DFT results

[PBE0-D3(BJ) on r2SCAN+rVV10 geometries] hydrogenated amorphous silicon carbide (a-SiC:H, 42 at.% H, Si40C44H60 cell), reaction Si-H + NH3 → Si-NH2 + H2 of one molecule with one Si-H bond, single site chosen for low TS energy, bond length: 1.5 Å, attacked Si coordination: 1 H + 3 C, leaving H coordination: 1 Si (remark: not checked against measurements; the glass is a bond-switching model): energy of the molecule beside the bond before it reacts (relative to the free gas and the empty glass) = -0.27 eV
[PBE0-D3(BJ) on r2SCAN+rVV10 geometries] a-SiN:H ([H] = 20 at.%, cell composition Si44N62H26), reaction Si-N + H2 → Si-H + H-N of one molecule with one Si-N bond, one bond chosen as representative, 1.71 Å long, coordination 4 N at the attacked Si and 3 Si at the leaving N, angles to the bond at that N 117° and 126° (remark: not checked against measurements; the glass is a bond-switching model): energy of the molecule beside the bond before it reacts (relative to the free gas and the empty glass) = 0.03 eV
[r2SCAN+rVV10] low-density non-crystalline SiO2, reaction Si-O + H2O → Si-OH + H-O of one molecule with one Si-O bond, attack at Si 4-fold coordinated by O, leaving O 2-fold coordinated by Si with a 160° bond angle, one 1.63 Å bond chosen for low TS and product energies (remark: not checked against measurements; the glass is a bond-switching model): energy of the molecule beside the bond before it reacts (relative to the free gas and the empty glass) = -0.56 eV
[PBE0-D3(BJ) on r2SCAN+rVV10 geometries] OSG (SiCOH) with one methyl group per three Si atoms (modeled as Si30C10O55H30), reaction Si-CH3 + HF → Si-F + CH4 of one molecule with one Si-CH3 bond, at one 1.83 Å Si–C linkage selected for a low-energy saddle point, target Si bonded to 3 O and 1 C, leaving C to 3 H and 1 Si, with Si–C–X angles of 109°, 111° and 113° (remark: not checked against measurements; the glass is a bond-switching model): energy of the molecule beside the bond before it reacts (relative to the free gas and the empty glass) = -0.22 eV
[r2SCAN on r2SCAN+rVV10 geometries] organosilicate glass (SiCOH) in porous form (methyl:Si = 2:3, cell formula Si27C18O45H54), reaction Si-CH3 + H2 → Si-H + CH4 of one molecule with one Si-CH3 bond, attack on Si bonded to 3 O and 1 C, cleaving one typical 1.83 Å bond to C that carries 3 H and 1 Si, at 110°, 110° and 112° to that bond (remark: not checked against measurements; the glass is a bond-switching model): energy of the molecule beside the bond before it reacts (relative to the free gas and the empty glass) = -0.02 eV
[PBE0-D3(BJ) on r2SCAN+rVV10 geometries] a-Si:H with C_H = 10 at.% (simulation cell: H12Si108), reaction Si-Si + H2O → Si-OH + H-Si of one molecule with one Si-Si bond, at one representative 2.35 Å bond, attacked Si coordinated to 4 Si, leaving Si coordinated to 4 Si at 98°, 100° and 102° to that bond (remark: not checked against measurements; a learned potential made the glass; some cells of the glass have a lower form): energy of the molecule beside the bond before it reacts (relative to the free gas and the empty glass) = 1.02 eV
[r2SCAN on r2SCAN+rVV10 geometries] amorphous TiO2, reaction Ti-O + H2 → Ti-H + H-O of one molecule with one Ti-O bond, at one 1.87 Å bond picked for a low transition state, with the attacked Ti bonded to 5 O, and the leaving O to 3 Ti at angles of 101° and 124° to the bond (remark: not checked against measurements; a learned potential made the glass; other bonds change too; the search is unsure in glasses with a metal): energy of the molecule beside the bond before it reacts (relative to the free gas and the empty glass) = 0.81 eV
[r2SCAN+rVV10] TiSi2O6 glass, reaction Ti-O + H2O → Ti-OH + H-O of one molecule with one Ti-O bond, one representative site: d(Ti–O) = 1.8 Å, ∠Ti–O–Si = 123°, attacked Ti neighbors 5 O, leaving O neighbors 1 Si + 1 Ti (remark: not checked against measurements; a learned potential made the glass; other bonds change too; the search is unsure in glasses with a metal): energy of the molecule beside the bond before it reacts (relative to the free gas and the empty glass) = -0.72 eV
[rev-vdW-DF2 on r2SCAN+rVV10 geometries] hydrogenated amorphous silicon carbonitride (SiCN:H) with 39% H (modelled as Si36N22C28H54), reaction Si-C + H2 → Si-H + H-C of one molecule with one Si-C bond, at one 1.92 Å bond picked as typical, with the attacked Si bonded to 2 N and 2 C, and the leaving C to 4 Si at angles of 98°, 106° and 108° to the bond (remark: not checked against measurements; the glass is a bond-switching model): energy of the molecule beside the bond before it reacts (relative to the free gas and the empty glass) = -0.14 eV
[rev-vdW-DF2 on r2SCAN+rVV10 geometries] Si32P4O74 model of phosphosilicate glass with one phosphorus atom per eight silicon atoms, reaction Si-O + HBr → Si-Br + H-O of one molecule with one Si-O bond, one scissile bond of 1.63 Å selected for a low-lying transition state, with 4 O around the target Si and 2 Si around the leaving O, whose other bond is at 126° to it (remark: not checked against measurements; the glass is a bond-switching model): energy of the molecule beside the bond before it reacts (relative to the free gas and the empty glass) = -0.32 eV
[r2SCAN on r2SCAN+rVV10 geometries] organosilicate glass (SiCOH) with CH2 as a quarter of its bridges (modelled as Si32C16O48H32), reaction Si-O + H2O → Si-OH + H-O of one molecule with one Si-O bond, at one 1.63 Å bond picked as typical, with the attacked Si bonded to 2 O and 2 C, and the leaving O to 2 Si at an angle of 145° to the bond (remark: not checked against measurements; the glass is a bond-switching model): energy of the molecule beside the bond before it reacts (relative to the free gas and the empty glass) = -0.39 eV
[PBE0-D3(BJ) on r2SCAN+rVV10 geometries] Hf2Si2O5N2 glass, reaction Hf-O + H2O → Hf-OH + H-O of one molecule with one Hf-O bond, one bond selected for low E_product, r = 1.96 Å, θ(Hf–O–Hf) = 147°, nearest neighbors of attacked Hf: 6 O, of leaving O: 2 Hf (remark: not checked against measurements; a learned potential made the glass; other bonds change too; the search is unsure in glasses with a metal): energy of the molecule beside the bond before it reacts (relative to the free gas and the empty glass) = -1.67 eV
[rev-vdW-DF2 on r2SCAN+rVV10 geometries] Si28B6P4O75 model of BPSG with three B and two P for every 14 Si, reaction P=O + H2O → P(OH)-OH of one molecule with one P=O bond, at one 1.45 Å double bond between the attacked P (bonded to 4 O) and O (bonded to 1 P), selected for its low transition state (remark: not checked against measurements; the glass is a bond-switching model; other bonds change too): energy of the molecule beside the bond before it reacts (relative to the free gas and the empty glass) = 0.09 eV
[r2SCAN+rVV10] amorphous SiOCN with 11 at.% H (Si40O40N18C10H14 model), reaction Si-N + H2 → Si-H + H-N of one molecule with one Si-N bond, cleavage of one typical 1.71 Å bond between the attacked Si (bonded to 1 O, 3 N) and N (bonded to 3 Si, at 117° and 135° to the cleaved bond) (remark: not checked against measurements; the glass is a bond-switching model): energy of the molecule beside the bond before it reacts (relative to the free gas and the empty glass) = 1.49 eV
[PBE0-D3(BJ) on r2SCAN+rVV10 geometries] amorphous SiBCN with 8 at.% H (Si28B24N54C8H10 model), reaction B-C + H2 → B-H + H-C of one molecule with one B-C bond, single typical site: bond length 1.55 Å, B under attack with 2 N and 1 C neighbors, departing C with 2 B and 2 Si neighbors at 99°, 111° and 118° to the bond (remark: not checked against measurements; the glass is a bond-switching model; this glass's gap and easiest reactions may be those of defects): energy of the molecule beside the bond before it reacts (relative to the free gas and the empty glass) = -0.16 eV
[PBE0-D3(BJ) on r2SCAN+rVV10 geometries] FSG (SiOF) with 7 at.% F (modeled as Si36F8O68), reaction Si-O + HF → Si-F + H-O of one molecule with one Si-O bond, for a single 1.62 Å bond selected for its low transition-state energy, attacked Si coordinated by 1 F and 3 O, leaving O by 2 Si, Si–O–Si angle 122° (remark: not checked against measurements; the glass is a bond-switching model): energy of the molecule beside the bond before it reacts (relative to the free gas and the empty glass) = -0.31 eV
[rev-vdW-DF2 on r2SCAN+rVV10 geometries] Si22C22O33H66 supercell representing low-k OSG (SiCOH) with one terminal methyl per Si, reaction Si-O + HBr → Si-Br + H-O of one molecule with one Si-O bond, attack on Si bonded to 3 O and 1 C, cleaving one typical 1.63 Å bond to O that bridges 2 Si at 148° (remark: not checked against measurements; the glass is a bond-switching model): energy of the molecule beside the bond before it reacts (relative to the free gas and the empty glass) = -0.16 eV
[r2SCAN on r2SCAN+rVV10 geometries] HfO2 glass, reaction Hf-O + NH3 → Hf-NH2 + H-O of one molecule with one Hf-O bond, one bond chosen as representative, 2.04 Å long, coordination 6 O at the attacked Hf and 3 Hf at the leaving O, angles to the bond at that O 103° and 140° (remark: not checked against measurements; a learned potential made the glass; other bonds change too; the search is unsure in glasses with a metal; counted from a lower form of the glass): energy of the molecule beside the bond before it reacts (relative to the free gas and the empty glass) = 0.63 eV
[r2SCAN on r2SCAN+rVV10 geometries] a-SiO2 (1 OH per 6 Si, Si36O75H6 supercell), reaction Si-O + H2 → Si-H + H-O of one molecule with one Si-O bond, representative scissile bond of 1.61 Å, attacked Si center 4-fold coordinated by O, departing O 2-fold by Si with a bond angle of 157° (remark: not checked against measurements; the glass is a bond-switching model): energy of the molecule beside the bond before it reacts (relative to the free gas and the empty glass) = 0.48 eV
[rev-vdW-DF2 on r2SCAN+rVV10 geometries] amorphous Si3N4, reaction Si-N + HF → Si-F + H-N of one molecule with one Si-N bond, at one 1.78 Å bond picked for a low transition state, with the attacked Si bonded to 4 N, and the leaving N to 3 Si at angles of 116° and 125° to the bond (remark: not checked against measurements; a learned potential made the glass): energy of the molecule beside the bond before it reacts (relative to the free gas and the empty glass) = 0.25 eV
[r2SCAN+rVV10] SiOₓ (amorphous, x = 1.5, cell formula Si44O66), reaction Si-Si + H2O → Si-OH + H-Si of one molecule with one Si-Si bond, at one representative 2.33 Å bond, attacked Si coordinated to 3 O and 1 Si, leaving Si coordinated to 1 O and 3 Si at 104°, 108° and 114° to that bond (remark: not checked against measurements; the glass is a bond-switching model): energy of the molecule beside the bond before it reacts (relative to the free gas and the empty glass) = -0.48 eV
[r2SCAN+rVV10] HfAl2O5 glass, reaction Hf-O + H2O → Hf-OH + H-O of one molecule with one Hf-O bond, at one representative 2 Å Hf–O bond, attacked Hf coordinated by 7 O, leaving O by 1 Al and 2 Hf at 103° and 121° to that bond (remark: not checked against measurements; a learned potential made the glass; the search is unsure in glasses with a metal): energy of the molecule beside the bond before it reacts (relative to the free gas and the empty glass) = 0.04 eV
[PBE0-D3(BJ) on r2SCAN+rVV10 geometries] amorphous Na2Si2O5, reaction Na-O + H2O → Na-OH + H-O of one molecule with one Na-O bond, at one 2.2 Å bond picked as typical, with the attacked Na bonded to 6 O, and the leaving O to 1 Si and 3 Na at angles of 93°, 103° and 124° to the bond (remark: not checked against measurements; a learned potential made the glass; other bonds change too; the search is unsure in glasses with a metal): energy of the molecule beside the bond before it reacts (relative to the free gas and the empty glass) = -0.80 eV
[PBE0-D3(BJ) on r2SCAN+rVV10 geometries] borosilicate glass with four B to 15 Si (modelled as Si30B8O72), reaction Si-O + HF → Si-F + H-O of one molecule with one Si-O bond, at one 1.61 Å bond picked as typical, with the attacked Si bonded to 4 O, and the leaving O to 2 Si at an angle of 148° to the bond (remark: not checked against measurements; the glass is a bond-switching model): energy of the molecule beside the bond before it reacts (relative to the free gas and the empty glass) = -0.38 eV